Calculations on the lead cadmium tin telluride Pb2CdSnTe4 (Imma) (Imma configuration, 46% heteroatomic pairs) with PET-OMat-S (machine-learned potential) yield a formation energy from the elements of -0.35 eV/atom. With r2SCAN, we obtain for NaCl-type tin monosulfide a formation energy from the elements of -0.41 eV/atom. In the lab, SnS (Pnma) shows a formation enthalpy of -105 kJ/mol. Calculations on Au3SbO4 (P-43n) with MACE-MPA-0 (machine-learned potential) yield a formation energy from the elements of -0.29 eV/atom. Calculations on the platinum tantalum fluoride PtTaF6 (C2/m) with LDA (remark: doubtful: it includes the strain energy of another functional's geometry) yield a formation energy from the elements of -2.51 eV/atom. With PET-OMat-S (machine-learned potential), we obtain for intermetallic YTiAu6 (P1) (P1 configuration, 50% heteroatomic pairs) a formation energy from the elements of -0.54 eV/atom. With LDA, we obtain for the palladium selenide Pd2Se3 (Cmcm) (remark: doubtful: it includes the strain energy of another functional's geometry) a formation energy from the elements of -0.25 eV/atom. Calculations on intermetallic CoPt3 (Pmmn) with SevenNet-l3i5 (machine-learned potential) yield a formation energy from the elements of -0.07 eV/atom. With PET-MAD-S 1.6 (machine-learned potential), we obtain for the lead mercury sulfide PbHgS2 (P3m1) a formation energy from the elements of -0.34 eV/atom. With HSE06, we obtain for intermetallic TaCoNiAl (F-43m) (remark: doubtful: a missing or small moment may come from starting with too little spin, or none) a formation energy from the elements of -0.28 eV/atom. Calculations on the molybdenum indium carbide Mo2InC (R3m) with PET-OMAD-S (machine-learned potential) yield a formation energy from the elements of -0.06 eV/atom. With PBEsol, we obtain for intermetallic Nb2Ni2In (P4/mbm) a formation energy from the elements of -0.18 eV/atom. With PBEsol, we obtain for intermetallic PdPt2Al4 (C2/m) a formation energy from the elements of -0.71 eV/atom.